Simulation summary

compound & space group & theory & result \\
\hline
LiNpTi$_2$O$_8$ & C2/m, no. 12 & r2SCAN & nearest-neighbour Ti–O distance 1.84 angstrom; nearest-neighbour Np–O distance 1.85 angstrom; nearest-neighbour Li–O distance 1.98 angstrom \\
Cu2TaGe & P4/mmm & r2SCAN & PDOS(E$_F$) of copper 3d orbitals per eV per atom of Cu 0.11; PDOS(E$_F$) of tantalum 5d orbitals per eV per atom of Ta 0.83; PDOS(E$_F$) of germanium 4s orbitals per eV per atom of Ge 0.001; PDOS(E$_F$) of germanium 4p orbitals per eV per atom of Ge 0.082 \\